1. the gas-phase dissociative electron attachment e⁻ + GeF2Br2 → GeF2Br⁻ + Br: ωB97M-V//ωB97X-D3(BJ) (remark: not checked against measurements) E_th (thermochemical, 0 K) -0.68 eV
2. the gas-phase dissociative electron attachment e⁻ + Co(NMe2) → Co + NMe2⁻: CCSD(T)//ωB97X-D3(BJ) (remark: not checked against measurements; a ground state's spin is unsure) E_th (thermochemical, 0 K) 2.11 eV
3. the gas-phase dissociative ionization e⁻ + GaMe2(nPr) → GaMe2 + nPr⁺ (rearranged) + 2 e⁻: r2SCAN-D4//ωB97X-D3(BJ) (remark: not checked against measurements) E_th (thermochemical, 0 K) 10.04 eV
4. F⁻ + WHF3⁺ ion-pair channel of gas-phase WHF4 under electron impact: B2GP-PLYP-D3(BJ)//ωB97X-D3(BJ) (remark: not checked against measurements) E_th (thermochemical, 0 K) 10.16 eV
5. gas-phase electron-impact dissociative ionization SiF3(OH) + e⁻ → F⁺ + SiF2(OH) + 2e⁻: CCSD(T)//ωB97X-D3(BJ) (remark: not checked against measurements) E_th (thermochemical, 0 K) 24.43 eV
6. electron-impact dissociative attachment of ZrOBr gas forming ZrBr and O⁻: B2GP-PLYP-D3(BJ)//ωB97X-D3(BJ) (remark: not checked against measurements; a ground state's spin is unsure) E_th (thermochemical, 0 K) 6.68 eV
7. the gas-phase dissociative electron attachment e⁻ + GeH2MeCl → GeH2Cl + CH3⁻: ωB97M-V//ωB97X-D3(BJ) (remark: not checked against measurements) E_th (thermochemical, 0 K) 3.31 eV
8. TaBr4⁺ formation from gas-phase TaBr5 (e⁻ + TaBr5 → TaBr4⁺ + Br + 2e⁻): CCSD(T)//ωB97X-D3(BJ) (remark: not checked against measurements) E_th (thermochemical, 0 K) 9.66 eV
9. reaction Fe(PF3)(g) + e⁻ → Fe⁺(g) + PF3⁻(g) + e⁻: ωB97M-V//ωB97X-D3(BJ) (remark: not checked against measurements; a ground state's spin is unsure) E_th (thermochemical, 0 K) 8.20 eV
10. H⁻ + MoHCl3⁺ ion-pair channel of gas-phase MoH2Cl3 under electron impact: B2GP-PLYP-D3(BJ)//ωB97X-D3(BJ) (remark: not checked against measurements) E_th (thermochemical, 0 K) 10.10 eV
11. dissociative (e,2e) ionization of gas-phase Co(C2H4)2 to C2H4⁺ and neutral Co(C2H4): PBE0-D3(BJ)//ωB97X-D3(BJ) (remark: not checked against measurements; a ground state's spin is unsure) E_th (thermochemical, 0 K) 11.98 eV
12. gas-phase dissociative ionization e⁻ + AlMe3(OMe2) → AlMe3⁺ + Me2O + 2 e⁻: B2GP-PLYP-D3(BJ)//ωB97X-D3(BJ) (remark: not checked against measurements) E_th (thermochemical, 0 K) 9.69 eV